Formula; System; Functional; Remark; Result
amorphous In-Ga-Zn oxide (In:Ga:Zn = 1:3:2); metal atom (of those within 4 Å) whose 1s level changes most at interstitial H (charge +1); LAK ΔSCF on r2SCAN geometries; "not checked against measurements; a learned potential made the glass"; "1σ scatter in ΔE_B(Ga 2p) over 8 sites where the atom is Ga 0.24 eV; 1σ scatter in ΔE_B(Zn 2p) over 10 sites where the atom is Zn 0.35 eV"
InGaZnO4 (amorphous, low density, 5.24 g/cm³); metal atom (of those within 4 Å) whose 1s level changes most at interstitial H (charge +1); LAK ΔSCF on r2SCAN geometries; "not checked against measurements; a learned potential made the glass; some sites aren't minima in HSE06"; 1σ scatter in ΔE_B(Ga 2p) over 11 sites where the atom is Ga 0.24 eV